With r²SCAN ΔSCF, we obtain for an O atom (neighbours Ga at 1.80 Å (which has 4 O), Ga at 1.90 Å (4 O), In at 2.20 Å (5 O); 2.41 Å from the defect) at interstitial H (charge -1; as H on metal; nearest metals Ga at 1.7 Å, In at 1.9 Å, In at 2.4 Å, Ga at 2.9 Å and Ga at 3.4 Å) in amorphous In-Ga oxide (In:Ga = 1:2) (remark: not checked against measurements; a learned potential made the glass; usually not the lowest form at this charge; without the cell's charged background, about 0.2 eV higher per unit of positive charge) an O 1s core-level binding energy shift relative to the O average in the defect-free film of -0.56 eV. Calculations on an O atom (neighbours Zn at 1.89 Å (which has 4 O), Zn at 1.91 Å (4 O), Ga at 2.15 Å (4 O), In at 2.44 Å (4 O); 3.12 Å from the defect) at an O vacancy holding one H (charge -1; as H on metal; the missing O was bonded to 1 In, 1 Ga and 2 Zn; nearest metals Zn at 1.9 Å, Zn at 2.0 Å, Ga at 2.0 Å, In at 2.2 Å and Zn at 2.8 Å) in non-crystalline In–Ga–Zn oxide with [In]:[Ga]:[Zn] = 1:3:6 with r²SCAN ΔSCF (remark: not checked against measurements; a learned potential made the glass; it may ionize in a larger cell; metals trap two of the electrons, and in HSE06 such forms are almost never as stable as charge +1; without the cell's charged background, about 0.2 eV higher per unit of positive charge) yield an O 1s core-level binding energy shift relative to the O average in the defect-free film of -1.27 eV. With HSE06 ΔSCF on r²SCAN geometries, we obtain for an O atom (neighbours Zn at 1.96 Å (which has 4 O), Zn at 2.01 Å (4 O), Zn at 2.12 Å (5 O), In at 2.13 Å (5 O)) in In-Zn-O in the amorphous phase (In:Zn at. ratio 1:3) (defect-free, quenched sample 7) (remark: not checked against measurements; a learned potential made the glass) an O 1s core-level binding energy shift relative to the O average in the defect-free film of 0.48 eV. Calculations on an O atom (neighbours Ga at 2.09 Å (which has 5 O), In at 2.18 Å (5 O), In at 2.18 Å (6 O), Zn at 2.29 Å (4 O), In at 2.29 Å (6 O)) in non-crystalline In–Ga–Zn oxide with [In]:[Ga]:[Zn] = 3:1:1 (defect-free, quenched sample 7) with r²SCAN ΔSCF (remark: not checked against measurements; a learned potential made the glass) yield an O 1s core-level binding energy shift relative to the O average in the defect-free film of -0.06 eV. Calculations on an O atom (bonded to 1 C at 1.13 Å; bonded to the added C; 2.2 Å into the amorphous SiO2 from the interface) at interstitial C (charge +1; spin moment 1 μB; 1.1 Å into the amorphous SiO2 from the interface) in a stack of 4H-SiC(1-100) with an overlayer of SiO2 with HSE06 ΔSCF (remark: atoms' shifts narrowly missed their lab check; one small model of the interface; the mean of any spin-split line; includes a wider rearrangement of the stack; atoms move off their sites) yield an O 1s core-level shift (CLS) referenced to the same atom in the defect-free cell of 3.20 eV. With LAK ΔSCF on r²SCAN geometries, we obtain for an O atom (bonded to 1 Si at 1.58 Å and 1 La at 2.25 Å with an angle of 110°; bonded to the added La; 3.5 Å into the amorphous SiO2 from the electrode's outer plane) at La on Si's site (2.8 Å into the amorphous SiO2 from the electrode's outer plane) in a stack of amorphous SiO2 sandwiched between Ru(0001) electrodes with 1.1 additional O atoms/nm² (remark: atoms' shifts narrowly missed their lab check; one small model of the interface) an O 1s core-level shift (CLS) referenced to the same atom in the defect-free cell of -2.02 eV. Calculations on an O atom (bonded to 2 Al at 1.78 to 1.81 Å and 1 In at 2.15 Å; 4.8 Å from the defect's centre; 1.2 Å into the amorphous Al2O3 from the interface) at an In dangling bond (backed by two P and one O) (charge +1; 0.9 Å into the InP from the interface) in a stack of Al2O3 on the In-terminated InP(001) surface with PBEsol ΔSCF on HSE06 geometries (remark: atoms' shifts narrowly missed their lab check; one small model of the interface; includes a wider rearrangement of the stack) yield an O 1s core-level shift (CLS) referenced to the same atom in the defect-free cell of 0.61 eV, an initial-state O 1s binding energy shift relative to the same atom in the defect-free structure of 0.73 eV and a ΔE_B^final(O 1s), screening term only, vs. the same atom without the defect of -0.12 eV. With r²SCAN ΔSCF, we obtain for an O atom (neighbours Ga at 1.86 Å (which has 4 O), Zn at 1.95 Å (4 O), Zn at 1.97 Å (4 O), Zn at 2.00 Å (4 O)) in amorphous In-Ga-Zn oxide (In:Ga:Zn = 1:1:2) (defect-free, quenched sample 7) (remark: not checked against measurements; a learned potential made the glass) an O 1s core-level binding energy shift relative to the O average in the defect-free film of 0.38 eV. Calculations on an O atom (in C3H8AlO2; bonded to H and Al) of the adsorbed product of the step O-AlMe(OiPr)* + H2O → O-Al(OH)(OiPr)* + CH4 (earlier: AlMe2(OiPr) monomer binds at O-H and loses Me as CH4) on hydroxylated monoclinic HfO2(-111) surface (2.3 terminal OH/nm², 2.3 bridging OH/nm²) (coverage 0.76 per nm²) with PBEsol ΔSCF on r²SCAN+rVV10 geometries (remark: not checked against measurements; the product may have lower forms) yield an O 1s chemical shift referenced to the oxygen atom bonded to 2 H in the free H2O molecule of -2.94 eV. With HSE06 ΔSCF, we obtain for an O atom (bonded to 3 Hf at 2.01 to 2.09 Å; 2.4 Å from the defect's centre; 3.3 Å into the monoclinic HfO2 from the interface) at an O vacancy (charge 0; 2.5 Å into the monoclinic HfO2 from the interface) in a stack of monoclinic HfO2(001) on amorphous SiO2 (remark: atoms' shifts narrowly missed their lab check; one small model of the interface) an O 1s core-electron binding energy (CEBE) minus its mean inside the monoclinic HfO2 without the defect of -0.24 eV. With r²SCAN ΔSCF on HSE06+D3(BJ) geometries, we obtain for an O atom (bonded to 1 Hf at 1.78 Å; 0.0 Å from the defect's centre; 1.0 Å into the amorphous HfO2 from the interface) at an O dangling bond (backed by one Hf) (charge -1; 1.0 Å into the amorphous HfO2 from the interface) in a stack of amorphous HfO2 film on a monolayer of WSe2 (remark: atoms' shifts narrowly missed their lab check; one small model of the interface) a core-level shift (CLS) of O 1s from its mean binding energy inside the pristine (defect-free) amorphous HfO2 of -2.75 eV. Calculations on an O atom (bonded to 1 H at 0.98 Å, 2 Hf at 2.19 to 2.48 Å and 1 Zr at 2.32 Å; bonded to the added H; 2.1 Å into the amorphous Hf0.5Zr0.5O2 from the SiO2/Hf0.5Zr0.5O2 interface nearest the channel's lower face) at interstitial H (charge +1; 1.4 Å into the amorphous Hf0.5Zr0.5O2 from the SiO2/Hf0.5Zr0.5O2 interface nearest the channel's lower face) in a stack of Hf0.5Zr0.5O2/SiO2 gate stack on Si(001) with PBEsol ΔSCF on HSE06 geometries (remark: atoms' shifts narrowly missed their lab check; one small model of the interface; a final state kept from drawing electrons into an empty level; includes this model's interface dipole) yield an O 1s BE shift vs. the mean BE inside defect-free a-SiO2 on the channel's top surface of 0.02 eV, an initial-state part of the O 1s shift relative to the mean line inside the amorphous SiO2 on the channel's upper face without the defect of 0.63 eV and a screening part of the O 1s core-level binding-energy shift vs. the average line in defect-free a-SiO2 on the channel's upper face of -0.61 eV. Calculations on an O atom (bonded to 1 H at 0.96 Å and 3 Ga at 1.95 to 2.22 Å; bonded to the added H; 3.2 Å into the β-Ga2O3 from the interface) at interstitial H (charge +1; 4.0 Å into the β-Ga2O3 from the interface) in a stack of amorphous-Al2O3/β-Ga2O3(-201) stack with HSE06 ΔSCF (remark: atoms' shifts narrowly missed their lab check; one small model of the interface; the glass has partly ordered) yield an O 1s core-level shift (CLS) referenced to the same atom in the defect-free cell of 2.64 eV. Calculations on an O atom (bonded to 1 H at 0.97 Å and 2 In at 2.11 to 2.20 Å; bonded to the added H; 3.0 Å into the amorphous In2O3 from the interface) at an In vacancy with added 3 H (charge 0; 3.4 Å into the amorphous In2O3 from the interface) in a stack of amorphous HfO2 on amorphous In2O3 with PBEsol ΔSCF on HSE06 geometries (remark: atoms' shifts narrowly missed their lab check; one small model of the interface; includes a wider rearrangement of the stack) yield a core-level shift (CLS) of O 1s from its mean binding energy inside the pristine (defect-free) amorphous In2O3 of 1.08 eV, an initial-state (IS) core-level shift ΔE_IS of O 1s, with the mean binding energy inside the defect-free amorphous In2O3 taken as zero of 0.19 eV and a core-hole relaxation contribution to the O 1s chemical shift vs. the defect-free a-In2O3 interior average of 0.89 eV. Calculations on an O atom (bonded to 2 C) of gaseous diethyl ether (Et2O) (isolated molecule) with all-electron r²SCAN ΔSCF on r²SCAN+rVV10 geometries yield an O 1s chemical shift referenced to the oxygen atom bonded to 2 H in the free H2O molecule of -1.81 eV. With PBEsol ΔSCF on r²SCAN geometries, we obtain for the vacancy-F pair (v_Zr–F_O) in ZrSiO4 in I41/amd, tetragonal (charge -1, atom: O with 1 O at 1.49 Å and 1 Si at 1.70 Å, 1.9 Å from the defect) (remark: such values missed their lab check; less sure, as charge may have moved towards the hole) a ΔBE(O 1s) vs. defect-free bulk of 1.53 eV. Calculations on an O atom (neighbours Ga at 1.84 Å (which has 4 O), Ga at 1.92 Å (4 O), In at 2.18 Å (5 O); 3.68 Å from the defect) at an O vacancy holding one H (charge +1; as H on metal; the missing O was bonded to 1 In and 2 Ga; nearest metals In at 1.6 Å, Ga at 1.9 Å, Ga at 3.2 Å, In at 3.2 Å and Ga at 3.3 Å) in In-Ga-O in the amorphous phase (In:Ga at. ratio 2:1) with LAK ΔSCF on r²SCAN geometries (remark: not checked against measurements; a learned potential made the glass; includes a lasting rearrangement of the glass; without the cell's charged background, about 0.2 eV higher per unit of positive charge) yield an O 1s core-level binding energy shift relative to the O average in the defect-free film of 0.49 eV. Calculations on an O atom (bonded to 3 Hf at 2.03 to 2.07 Å; 2.4 Å from the defect's centre; 1.9 Å into the amorphous HfO2 from the interface) at an O vacancy (charge 0; 1.8 Å into the amorphous HfO2 from the interface) in a stack of amorphous InGaZnO4 capped with amorphous HfO2 with HSE06 ΔSCF (remark: atoms' shifts narrowly missed their lab check; one small model of the interface; this charge may be bound only by the small cell) yield an O 1s core-level shift (CLS) referenced to the same atom in the defect-free cell of 0.09 eV. Calculations on an O atom (bonded to 1 Ti at 2.00 Å and 2 Hf at 2.00 to 2.04 Å; 4.1 Å from the defect's centre; 2.0 Å into the amorphous HfO2 from the electrode's outer plane) at a C vacancy (2.0 Å into the electrode from the electrode's outer plane) in a stack of non-crystalline HfO2 confined between the (001) faces of two Ti3AlC electrodes with r²SCAN ΔSCF (remark: atoms' shifts narrowly missed their lab check; one small model of the interface; the stack's own moments are left out) yield an O 1s core-level shift (CLS) referenced to the same atom in the defect-free cell of -0.03 eV. With HSE06 ΔSCF, we obtain for an O atom (bonded to 2 Zn at 1.97 to 2.04 Å, 1 Hf at 2.09 Å and 1 In at 2.17 Å; 2.1 Å from the defect's centre; 1.2 Å into the amorphous In3GaZn2O8 from the interface) at an O vacancy with added NH (charge +6; 0.7 Å into the amorphous In3GaZn2O8 from the interface) in a stack of amorphous In3GaZn2O8 capped with amorphous HfO2 (remark: atoms' shifts narrowly missed their lab check; one small model of the interface; includes a wider rearrangement of the stack; atoms move off their sites; the passivant doesn't stay bonded at the defect; a lower structure may be missing) a core-level shift (CLS) of O 1s from its mean binding energy inside the pristine (defect-free) amorphous In3GaZn2O8 of 0.44 eV. Calculations on an O atom (in Cl2OW; bonded to W) of reacted WOCl4 (split into Cl2OW (on Al and O) and 2 × Cl (on Al)) on bare, unpassivated (0001) surface of the α polymorph of Al2O3 (coverage 0.73 per nm²) with PBEsol ΔSCF on r²SCAN+rVV10 geometries (remark: not checked against measurements; other products may be lower; less sure, as electrons probably drifted into a level that the hole pulls down) yield a ΔBE(O 1s) vs. O bonded to W in WOCl4(g) of -2.12 eV. With PBEsol ΔSCF on r²SCAN+rVV10 geometries, we obtain for an O atom (bonded to C; one of 2 alike) of intact adsorbed Mo(CO)6 on uncovered (110) face of tantalum (coverage 0.81 per nm²) (remark: not checked against measurements; a charge-transfer final state, so the main line may lie higher) an O 1s XPS chemical shift (work function of the adsorbate-free surface added) from O bound to C in gas-phase molybdenum hexacarbonyl of -2.59 eV. Calculations on the H-Al pair (H_i–Al_Ti) in rutile TiO2 (charge 0, atom: O with 2 Ti at 1.89 to 1.96 Å and 1 Al at 1.91 Å, 1.9 Å from the defect) with HSE06 ΔSCF on r²SCAN geometries (remark: such values missed their lab check) yield a ΔBE(O 1s) vs. defect-free bulk of -0.03 eV. Calculations on an O atom (neighbours Ga at 1.81 Å (which has 4 O), In at 2.11 Å (5 O), In at 2.16 Å (6 O)) in non-crystalline In–Ga–Zn oxide with [In]:[Ga]:[Zn] = 3:2:1 (defect-free, quenched sample 3) with r²SCAN ΔSCF (remark: not checked against measurements; a learned potential made the glass) yield an O 1s core-level binding energy shift relative to the O average in the defect-free film of -0.08 eV.